DFT results

Task: estimate the optB88-vdW result for orthorhombic ZrSi in Cmmm.
Answer: density of electronic states g(E) within roughly 0.2 eV on either side of the Fermi level 0.449 states/eV per atom and average Fermi velocity 4.448 10⁵ m/s

Task: estimate the PBE+D3(BJ) result for orthorhombic GaSb in Cmcm.
Answer: density of electronic states g(E) within roughly 0.2 eV on either side of the Fermi level 0.359 states/eV per atom, average Fermi velocity 10.02 10⁵ m/s and relative total energy (P4/mmm phase taken as zero) -125.6 meV per atom

Task: estimate the DFT-PBE result for Zn2PbSn in Pm (-2% biaxial strain in the (001) plane).
Answer: density of electronic states g(E) within roughly 0.2 eV on either side of the Fermi level 0.410 states/eV per atom, average Fermi velocity 11.03 10⁵ m/s, E_strain 4.716 meV per atom and half-trace of the in-plane stress tensor (compression negative) -1.546 GPa

Task: estimate the DFT-PBEsol result for tetragonal Ba2CuWSe6 in I4/m.
Answer: density of electronic states g(E) within roughly 0.2 eV on either side of the Fermi level 0.643 states/eV per atom

Task: estimate the rVV10 result for monoclinic SiSI2 in C2/m.
Answer: density of electronic states g(E) within roughly 0.2 eV on either side of the Fermi level 0.460 states/eV per atom

Q: What does DFT-PBEsol give for monoclinic W4MoC5 in Cm (-3% uniaxial strain along [010])?
A: The density of electronic states g(E) within roughly 0.2 eV on either side of the Fermi level is 0.157 states/eV per atom, the E_strain is 20.64 meV per atom and the uniaxial normal stress (compression negative) is -20.86 GPa.

Q: What does DFT-PBEsol give for Cu5In3 in P-6m2?
A: The density of electronic states g(E) within roughly 0.2 eV on either side of the Fermi level is 0.229 states/eV per atom.

Task: estimate the DFT-PBEsol result for orthorhombic Co4HfTiGe4 in Cmmm.
Answer: density of electronic states g(E) within roughly 0.2 eV on either side of the Fermi level 0.650 states/eV per atom

Q: What does DFT (LDA) give for hcp Re (+1.6% uniaxial strain along [1-100])?
A: The density of electronic states g(E) within roughly 0.2 eV on either side of the Fermi level is 0.847 states/eV per atom.

Q: What does vdW-DF-cx give for trigonal CoAg2Al5 in P-3m1?
A: The density of electronic states g(E) within roughly 0.2 eV on either side of the Fermi level is 0.452 states/eV per atom, the spin polarization P close to the Fermi level is -3.88 % and the highest spin moment of any atom is 0.539 Bohr magnetons.

Q: What does DFT (LDA) give for MoRu in P4/mmm?
A: The density of electronic states g(E) within roughly 0.2 eV on either side of the Fermi level is 1.044 states/eV per atom and the average Fermi velocity is 6.137 10⁵ m/s.

Task: estimate the DFT-r2SCAN result for tetragonal YBaCuFeO5 in P4mm.
Answer: density of electronic states g(E) within roughly 0.2 eV on either side of the Fermi level 0.118 states/eV per atom, spin polarization P close to the Fermi level 19.78 % and highest spin moment of any atom 3.870 Bohr magnetons

Task: estimate the DFT (LDA) result for tetragonal BaSrGe2O6 in P4/mmm.
Answer: density of electronic states g(E) within roughly 0.2 eV on either side of the Fermi level 0.032 states/eV per atom

Q: What does LAK give for rhombohedral Au5Sn in R32?
A: The density of electronic states g(E) within roughly 0.2 eV on either side of the Fermi level is 0.256 states/eV per atom.

Q: What does DFT-PBE give for WMo3N4 in P2/m?
A: The density of electronic states g(E) within roughly 0.2 eV on either side of the Fermi level is 0.446 states/eV per atom.

Q: What does DFT-PBEsol give for B2 MgAg (-1.5% biaxial strain in the (001) plane)?
A: The density of electronic states g(E) within roughly 0.2 eV on either side of the Fermi level is 0.282 states/eV per atom and the average Fermi velocity is 12.60 10⁵ m/s.

Task: estimate the r2SCAN+D3(BJ) result for fcc La.
Answer: density of electronic states g(E) within roughly 0.2 eV on either side of the Fermi level 1.740 states/eV per atom, average Fermi velocity 4.465 10⁵ m/s, ħω_p (directional average) 5.727 eV and directionally averaged resistivity–mean free path product 7.659 10⁻¹⁶ Ω m²

Task: estimate the DFT-PBE result for a 2D sheet of Ga2SeTe2 (on the lattice of Sc2SeTe2).
Answer: density of electronic states g(E) within roughly 0.2 eV on either side of the Fermi level 0.438 states/eV per atom

Task: estimate the DFT (LDA) result for trigonal TaMoS2Se2 in P3m1 (at 4.5 GPa).
Answer: density of electronic states g(E) within roughly 0.2 eV on either side of the Fermi level 0.446 states/eV per atom

Q: What does DFT (LDA) give for orthorhombic NbTiSi2 in Cmmm?
A: The density of electronic states g(E) within roughly 0.2 eV on either side of the Fermi level is 0.539 states/eV per atom.

Task: estimate the DFT-r2SCAN result for NiAs-type NbS in P63/mmc.
Answer: density of electronic states g(E) within roughly 0.2 eV on either side of the Fermi level 0.648 states/eV per atom and average Fermi velocity 5.370 10⁵ m/s

Task: estimate the rev-vdW-DF2 result for B2 HfOs (-2% biaxial strain in the (111) plane).
Answer: density of electronic states g(E) within roughly 0.2 eV on either side of the Fermi level 0.145 states/eV per atom, E_strain 17.90 meV per atom and half-trace of the in-plane stress tensor (compression negative) -8.675 GPa

Q: What does LDA+SOC give for WAu in Pm-3m?
A: The density of electronic states g(E) within roughly 0.2 eV on either side of the Fermi level is 1.245 states/eV per atom and the average Fermi velocity is 3.203 10⁵ m/s.

Q: What does DFT-PBE give for tetragonal SrAl2PbO6 in P4/mmm?
A: The density of electronic states g(E) within roughly 0.2 eV on either side of the Fermi level is 0.685 states/eV per atom.